Computed values

1. cubic PtHfSi (space group F-43m): LDA static relative permittivity 19.0
2. rhombohedral zinc germanium nitride (space group R-3m): PBEsol (remark: doubtful) static relative permittivity 58.0
3. rock-salt strontium sulfide (space group Fm-3m): PBEsol static relative permittivity 11.5; vs experiment: static permittivity 9.4
4. rhombohedral ScKTe2 (space group R-3m): PBEsol (remark: doubtful) static relative permittivity 16.7